Simulation summary

N at the Σ3(112)[1-10] symmetric tilt GB in fcc Rh, solute in interstitial positions, 1.41 per nm² of boundary area; r2SCAN; shortest N–Rh interatomic distance: 1.96 Å; net Bader charge of the N solute atom: -0.85 e; extra boundary-normal displacement of the grains compared with the clean boundary (positive = expansion): 0.08 Å